Task: estimate the Stillinger-Weber (force field) result for Hg4SSe2Te (R3m).
Answer: arithmetic mean of the Voigt and Reuss shear moduli 17.21 GPa, VRH Young's modulus 46.39 GPa, stiffness matrix element C11 73.51 GPa, stiffness matrix element C12 39.04 GPa, stiffness matrix element C13 37.77 GPa and stiffness matrix element C33 82.29 GPa

Task: estimate the SevenNet-0 (machine-learned potential) result for Sc2Ru3Pt (R-3m).
Answer: arithmetic mean of the Voigt and Reuss shear moduli 32.08 GPa, VRH Young's modulus 90.99 GPa, stiffness matrix element C11 231.1 GPa, stiffness matrix element C12 164.1 GPa, stiffness matrix element C13 149.7 GPa and stiffness matrix element C33 283.3 GPa

Task: estimate the PBEsol result for Mg2Al3GaO8 (Cm).
Answer: arithmetic mean of the Voigt and Reuss shear moduli 113.5 GPa, VRH Young's modulus 286.7 GPa, highest Γ-point phonon frequency of the simulation cell 770.2 cm⁻¹, ΔH_mix relative to MgAl2O4 (Cmcm) and MgGa2O4 (Cmcm) 5.160 meV/atom, Poisson's ratio (Voigt–Reuss–Hill average) 0.263 and isotropic aggregate VP 8.944 km/s

Q: What does PBEsol give for BaGa2PbO6 (R-3)?
A: The arithmetic mean of the Voigt and Reuss shear moduli is 42.68 GPa, the VRH Young's modulus is 111.8 GPa, the stiffness matrix element C11 is 209.8 GPa, the stiffness matrix element C12 is 82.74 GPa and the stiffness matrix element C13 is 41.75 GPa.

Task: estimate the PBEsol result for Sr2CdO3 (P-3m1).
Answer: arithmetic mean of the Voigt and Reuss shear moduli 45.34 GPa, VRH Young's modulus 119.1 GPa, stiffness matrix element C11 170.9 GPa, stiffness matrix element C12 84.32 GPa and stiffness matrix element C13 70.84 GPa

Q: What does PET-OMAD-S (machine-learned potential) give for MgGeN2 (I-42d)?
A: The arithmetic mean of the Voigt and Reuss shear moduli is 76.63 GPa, the VRH Young's modulus is 196.6 GPa, the stiffness matrix element C11 is 238.2 GPa, the stiffness matrix element C12 is 94.95 GPa, the stiffness matrix element C13 is 131.6 GPa and the stiffness matrix element C33 is 172.4 GPa.

Task: estimate the SevenNet-l3i5 (machine-learned potential) result for Sn3CdSSe3 (R3m).
Answer: arithmetic mean of the Voigt and Reuss shear moduli 9.57 GPa, VRH Young's modulus 25.75 GPa, stiffness matrix element C11 53.50 GPa, stiffness matrix element C12 33.52 GPa, stiffness matrix element C13 18.27 GPa and stiffness matrix element C33 27.18 GPa

Task: estimate the MACE-MPA-0 (machine-learned potential) result for NaCdPO4 (I-4).
Answer: arithmetic mean of the Voigt and Reuss shear moduli 16.33 GPa, VRH Young's modulus 43.96 GPa, stiffness matrix element C11 78.07 GPa, stiffness matrix element C12 33.98 GPa, stiffness matrix element C13 39.15 GPa and stiffness matrix element C33 53.88 GPa

Task: estimate the MACE-MPA-0 (machine-learned potential) result for WIr4Al5 (P4/mmm).
Answer: arithmetic mean of the Voigt and Reuss shear moduli 92.46 GPa, VRH Young's modulus 246.8 GPa, stiffness matrix element C11 340.0 GPa, stiffness matrix element C12 207.4 GPa, stiffness matrix element C13 206.0 GPa and stiffness matrix element C33 317.9 GPa

Q: What does PET-MAD-S 1.6 (machine-learned potential) give for Cu2AlGaO4 (P-6m2) (superlattice, 2/2 stacking)?
A: The arithmetic mean of the Voigt and Reuss shear moduli is 79.90 GPa, the VRH Young's modulus is 208.0 GPa, the Poisson's ratio (Voigt–Reuss–Hill average) is 0.302, the isotropic aggregate VP is 7.003 km/s, the transverse acoustic velocity vT in polycrystalline form is 3.732 km/s and the Debye temperature (elastic) is 568.5 K.

Task: estimate the SevenNet-0 (machine-learned potential) result for Ta5Cr (P-3m1).
Answer: arithmetic mean of the Voigt and Reuss shear moduli 10.64 GPa, VRH Young's modulus 31.32 GPa, stiffness matrix element C11 207.6 GPa, stiffness matrix element C12 187.1 GPa, stiffness matrix element C13 172.4 GPa and stiffness matrix element C33 210.0 GPa

Task: estimate the SevenNet-l3i5+D3(BJ) (machine-learned potential) result for AgZn2AlS4 (I-42m).
Answer: arithmetic mean of the Voigt and Reuss shear moduli 22.69 GPa, VRH Young's modulus 61.92 GPa, stiffness matrix element C11 96.47 GPa, stiffness matrix element C12 68.35 GPa, stiffness matrix element C13 66.50 GPa and stiffness matrix element C33 91.56 GPa

Q: What does PET-OMAD-S (machine-learned potential) give for PdPt2In3 (P-3m1)?
A: The arithmetic mean of the Voigt and Reuss shear moduli is 26.48 GPa, the VRH Young's modulus is 74.57 GPa, the highest Γ-point phonon frequency of the simulation cell is 156.8 cm⁻¹, the ΔH_mix relative to PdIn (Pm-3m) and PtIn (Pm-3m) is -14.56 meV/atom, the Poisson's ratio (Voigt–Reuss–Hill average) is 0.408 and the isotropic aggregate VP is 3.566 km/s.

Q: What does r²SCAN give for ordered Sn0.8Ge0.2Se (R-3m)?
A: The arithmetic mean of the Voigt and Reuss shear moduli is 34.44 GPa, the VRH Young's modulus is 85.40 GPa, the stiffness matrix element C11 is 97.65 GPa, the stiffness matrix element C12 is 25.37 GPa, the stiffness matrix element C13 is 40.48 GPa and the stiffness matrix element C33 is 84.76 GPa.

Q: What does PET-OMat-S (machine-learned potential) give for La3TeS2 (P-3m1)?
A: The arithmetic mean of the Voigt and Reuss shear moduli is 29.92 GPa, the VRH Young's modulus is 78.25 GPa, the stiffness matrix element C11 is 105.9 GPa, the stiffness matrix element C12 is 38.58 GPa, the stiffness matrix element C13 is 57.97 GPa and the stiffness matrix element C33 is 89.32 GPa.

Task: estimate the PET-OMAD-S (machine-learned potential) result for IrAgCu2 (Pmm2).
Answer: arithmetic mean of the Voigt and Reuss shear moduli 52.58 GPa, VRH Young's modulus 144.1 GPa, Poisson's ratio (Voigt–Reuss–Hill average) 0.370, isotropic aggregate VP 4.410 km/s, transverse acoustic velocity vT in polycrystalline form 2.003 km/s and Debye temperature (elastic) 282.1 K